Simulation summary

Task: estimate the GGA-PBEsol result for the Sn₄Ge₃(0 0 1) surface [C2/m] (12.1 Å film).
Answer: density of electronic states g(E) within roughly 0.2 eV on either side of the Fermi level 0.427 states/eV per atom

Task: estimate the vdW-DF-cx result for the CoIn(1 1 0) surface [Pm3̄m] (8.7 Å film).
Answer: density of electronic states g(E) within roughly 0.2 eV on either side of the Fermi level 1.077 states/eV per atom, spin polarization around the Fermi energy -36.96 % and maximum local spin moment 0.625 μ_B

Q: What does GGA-PBE give for the Al₃CuPtTi(0 1 0) surface [Amm2] (7.4 Å film)?
A: The density of electronic states g(E) within roughly 0.2 eV on either side of the Fermi level is 0.624 states/eV per atom.

Q: What does WC give for AuLaGe [P6₃mc] (remark: doubtful)?
A: The density of electronic states g(E) within roughly 0.2 eV on either side of the Fermi level is 0.172 states/eV per atom.

Task: estimate the GGA-PBEsol result for a (100) surface slab of indium monobismuthide (about 12 Å thick, with P for the outermost Bi) (remark: doubtful).
Answer: density of electronic states g(E) within roughly 0.2 eV on either side of the Fermi level 0.272 states/eV per atom

Task: estimate the r²SCAN result for the (111) surface of Rh [Fm-3m] (6.5 Å film).
Answer: density of electronic states g(E) within roughly 0.2 eV on either side of the Fermi level 1.527 states/eV per atom

Task: estimate the GGA-PBE result for RhAsI [P3m1].
Answer: density of electronic states g(E) within roughly 0.2 eV on either side of the Fermi level 0.470 states/eV per atom and mean Fermi velocity ⟨v_F⟩ 5.256 10⁵ m/s

Q: What does PW91 give for a (111) surface slab of elemental cadmium (about 13 Å thick)?
A: The density of electronic states g(E) within roughly 0.2 eV on either side of the Fermi level is 0.354 states/eV per atom.

Task: estimate the r2SCAN+rVV10 result for iron tetraboride [Pnnm].
Answer: density of electronic states g(E) within roughly 0.2 eV on either side of the Fermi level 0.304 states/eV per atom

Task: estimate the GGA-PBE result for the (100) surface of TaWSi4 [C2/m] (8.0 Å film).
Answer: density of electronic states g(E) within roughly 0.2 eV on either side of the Fermi level 0.527 states/eV per atom

Q: What does LDA give for L12-ordered CuAu₃ (remark: doubtful)?
A: The density of electronic states g(E) within roughly 0.2 eV on either side of the Fermi level is 0.330 states/eV per atom.

Q: What does GGA-PBE give for PtSeTe [P3m1]?
A: The density of electronic states g(E) within roughly 0.2 eV on either side of the Fermi level is 0.336 states/eV per atom.

Task: estimate the r²SCAN result for the ordered Hf₀.₅Zr₀.₅C(112̄0) surface [P6̄m2] (8.3 Å film).
Answer: density of electronic states g(E) within roughly 0.2 eV on either side of the Fermi level 0.370 states/eV per atom

Q: What does GGA-PBEsol give for the BiNa(1 1 0) surface [P4/mmm] (14.4 Å film)?
A: The density of electronic states g(E) within roughly 0.2 eV on either side of the Fermi level is 0.457 states/eV per atom.

Q: What does LDA give for MoTiN [I4₁md]?
A: The density of electronic states g(E) within roughly 0.2 eV on either side of the Fermi level is 0.818 states/eV per atom.

Task: estimate the WC result for the rock-salt indium mononitride(0 0 1) surface (14.0 Å film).
Answer: density of electronic states g(E) within roughly 0.2 eV on either side of the Fermi level 0.168 states/eV per atom

Task: estimate the GGA-PBEsol result for the Heusler SnCo₂Ti(1 1 0) surface (8.5 Å film).
Answer: density of electronic states g(E) within roughly 0.2 eV on either side of the Fermi level 0.789 states/eV per atom, spin polarization around the Fermi energy 4.38 % and maximum local spin moment 0.655 μ_B

Task: estimate the GGA-PBE result for the Ni₂Co₂Fe(1 1 0) surface [I4/mmm] (5.3 Å film).
Answer: density of electronic states g(E) within roughly 0.2 eV on either side of the Fermi level 1.412 states/eV per atom, spin polarization around the Fermi energy -76.68 % and maximum local spin moment 2.912 μ_B

Q: What does GGA-PBE give for a (100) surface slab of Ti₂BC (about 9 Å thick (on the ordered crystal's own axes), with Zr for the outermost Ti)?
A: The density of electronic states g(E) within roughly 0.2 eV on either side of the Fermi level is 0.400 states/eV per atom.

Task: estimate the r²SCAN result for the ZnRu₂Ge(1 1 0) surface [P4/mmm] (6.3 Å film).
Answer: density of electronic states g(E) within roughly 0.2 eV on either side of the Fermi level 1.134 states/eV per atom

Q: What does GGA-PBEsol give for ordered W₀.₅Mo₀.₅Si₂ [C2/m]?
A: The density of electronic states g(E) within roughly 0.2 eV on either side of the Fermi level is 0.089 states/eV per atom.

Task: estimate the PBE+D3(BJ) result for a 2D sheet of AlPd₄RuI₂ [I4/mmm] (2 layers).
Answer: density of electronic states g(E) within roughly 0.2 eV on either side of the Fermi level 0.857 states/eV per atom

Q: What does LDA give for the elemental tantalum(1 1 1) surface [Im3̄m] (4.7 Å film)?
A: The density of electronic states g(E) within roughly 0.2 eV on either side of the Fermi level is 0.966 states/eV per atom.

Task: estimate the rVV10 result for MoPtS3Se [Pm].
Answer: density of electronic states g(E) within roughly 0.2 eV on either side of the Fermi level 0.287 states/eV per atom and maximum local spin moment 0.102 μ_B

Task: estimate the AM05 result for a (11-20) film of TaC (about 8 Å thick, with Nb for the outermost Ta) (remark: doubtful).
Answer: density of electronic states g(E) within roughly 0.2 eV on either side of the Fermi level 0.378 states/eV per atom

Task: estimate the r²SCAN result for the Sc₂CN(1 1 0) surface [P4/mmm] (11.5 Å film).
Answer: density of electronic states g(E) within roughly 0.2 eV on either side of the Fermi level 0.494 states/eV per atom

Q: What does WC give for the (110) surface of HfTi2N3 [I4/mmm] (6.5 Å film)?
A: The density of electronic states g(E) within roughly 0.2 eV on either side of the Fermi level is 0.356 states/eV per atom.

Q: What does GGA-PBEsol give for the L12 Al₃Li(1 1 1) surface (11.6 Å film) (remark: doubtful)?
A: The density of electronic states g(E) within roughly 0.2 eV on either side of the Fermi level is 0.403 states/eV per atom.

Q: What does r²SCAN give for the ScLaTe(1 0 0) surface [P4/nmm] (8.9 Å film)?
A: The density of electronic states g(E) within roughly 0.2 eV on either side of the Fermi level is 0.915 states/eV per atom.

Task: estimate the GGA-PBE result for the C49 zirconium disilicide(1 1 0) surface (7.1 Å film).
Answer: density of electronic states g(E) within roughly 0.2 eV on either side of the Fermi level 0.404 states/eV per atom

Q: What does GGA-PBEsol give for the CoFe₃(1 0 0) surface [Pmma] (5.9 Å film)?
A: The density of electronic states g(E) within roughly 0.2 eV on either side of the Fermi level is 0.900 states/eV per atom, the spin polarization around the Fermi energy is -49.06 % and the maximum local spin moment is 2.722 μ_B.

Task: estimate the GGA-PBE result for the (100) surface of Ru3Rh4 [C2/m] (4.5 Å film).
Answer: density of electronic states g(E) within roughly 0.2 eV on either side of the Fermi level 1.598 states/eV per atom